{"formula": "half-Heusler HfIrSb", "case": "Nb_{Hf}, 1/16 substitution", "xc": "r2SCAN meta-GGA", "substitution energy [eV]": 2.13}
{"formula": "ordered Sr₀.₇₅Ca₀.₂₅Al₂", "sg": "Cm", "case": "Zr_{Sr} (next to 12 Al, 1 Ca and 3 Sr), 1/9 substitution", "xc": "HSE06 hybrid DFT", "substitution energy [eV]": 0.09}
{"formula": "Sn2Ge6Se7Te", "sg": "Cm", "case": "Al substituting for Ge (site 1 of 5), 1 in 12", "xc": "HSE06 hybrid DFT", "remark": "doubtful: it includes the strain energy of another functional's geometry", "substitution energy [eV]": -0.32}
{"formula": "HfTi5C3", "sg": "C2/m", "case": "Mo substituting for Hf, 1 in 4", "xc": "r2SCAN+SOC", "remark": "doubtful: it includes the strain energy of another functional's geometry", "substitution energy [eV]": 0.19}